- Mg3ZnS4 (space group Cmmm): HSE06@PBE calculated lowest direct bandgap 2.526 eV
- CrVO4-type PVO4 (space group Cmcm), -2.25% biaxial strain in the (001) plane: r²SCAN total magnetic moment per atom 0.33 Bohr magnetons per atom
- B2 iron monoaluminide, +0.8% biaxial strain in the (001) plane: PET-OMat-S (machine-learned potential) E_strain 0.780 meV atom⁻¹, mean in-plane stress σ∥ (positive = tensile) 1.286 GPa
- AuZn2Ge2 (space group No. 37): PBE density of states within about 0.2 eV of the Fermi energy 0.354 states/eV per atom
- SnWO5 (space group I4mm): MACE-MPA-0 (machine-learned potential) (remark: without LO-TO splitting) highest-frequency Γ mode without LO–TO splitting 929 1/cm
- Ta2O5 (space group Pmmn): GLLB-SC calculated energy gap 4.48 eV [measured: Ta2O5 (phase not stated): band gap = 4.0 eV]
- AlB2P2Sb (space group No. 156): PBE (remark: without LO-TO splitting) highest-frequency Γ mode without LO–TO splitting 693 1/cm
- aluminum monosulfide (space group No. 186), on the lattice of GaS: LDA calculated energy gap 1.10 eV